* Nb4AuSnC2 (No. 187), gold-197 Mössbauer spectra: r2SCAN gold quadrupole splitting Δ -3.76 mm/s, principal component of the electric field gradient at the gold site -35.4 ×10²¹ V/m², η_Q(Au) 0.00
* CaRhPt (No. 74): r2SCAN principal component of the electric field gradient at the platinum site -22.7 ×10²¹ V/m², η_Q(Pt) 0.11
* Y2MnNi9 (P4/mmm): r²SCAN+SOC MAE per unit volume 0.0013 MJ/m³, magnetocrystalline anisotropy (MCA) 0.0002 meV per magnetic atom
* TaMnNiPt (No. 47): r²SCAN+SOC Pt orbital moment for magnetization along the b axis 0.013 Bohr magnetons